C7H5O2⁻ in water (singlet; ligand, in any protonation state: benzoate) was studied in B3LYP-D4/C-PCM with no outer waters, where its highest harmonic vibrational frequency equals 3209 cm⁻¹. Within TASK on r2SCAN geometries, β-Ga2O3 (C2/m) with Br on 5.56% of the O sites (3.2×10²¹ cm⁻³) (periodic array of neutral dopants, site beside 3 Ga (1 of them tetrahedral), at the undoped r2SCAN lattice, no spin-orbit coupling) (remark: not checked against measurements; forms that distort the whole host were lower) is found to have a Fermi energy EF above the conduction-band minimum (CBM) of 1.637 eV.